We ran PBEsol ΔSCF on r2SCAN+rVV10 geometries on a C atom (bonded to 3 H and O) of intact adsorbed SiMe3(OMe) on clean (110) surface of tungsten (θ = 0.88 nm⁻²) (remark: not checked against measurements) and found that its core-level C 1s binding-energy shift (relative to C bonded to 3 H and O in gaseous SiMe3(OMe), after adding the adsorbate-free surface's work function) is -0.87 eV. When a C atom (bonded to H and 2 N) of intact adsorbed imidazole on clean (111) surface of copper (θ = 1.14 nm⁻²) is calculated with RPBE ΔSCF on r2SCAN+rVV10 geometries (remark: not checked against measurements), the core-level C 1s binding-energy shift (relative to C bonded to H and 2 N in gaseous imidazole, after adding the adsorbate-free surface's work function) is -0.82 eV. We ran PBEsol ΔSCF on r2SCAN+rVV10 geometries on a C atom (in C6H20HfN3O3Sn; bonded to 3 H and N; one of 6 alike) of the adsorbed product of the step Hf-O-H* + Sn(NMe2)4 → Hf-O-Sn(NMe2)3* + HNMe2 (earlier: HfCl4 binds at O-H and loses Cl as HCl, then H2O replaces the grafted group's Cl with OH, releasing HCl (three times)) on α-cristobalite SiO2(101) with 4.9 single silanols per nm² (coverage 0.61 per nm²) (remark: not checked against measurements; the product may have lower forms) and found that its core-level C 1s binding-energy shift (relative to C bonded to 3 H and N in gaseous Sn(NMe2)4) is 0.43 eV. When a C atom (in C2H6N; bonded to 3 H and N; one of 2 alike) of the adsorbed product of the step SiMe2(NMe2)2 → SiMe2(NMe2)* + NMe2* on bare TiN(100) (coverage 0.86 per nm²) is calculated with PBEsol ΔSCF on r2SCAN+rVV10 geometries (remark: not checked against measurements; the product may have lower forms; the hole is probably overscreened in this small cell), the core-level C 1s binding-energy shift (relative to C bonded to 3 H and N in gaseous SiMe2(NMe2)2, after adding the adsorbate-free surface's work function) is -2.10 eV.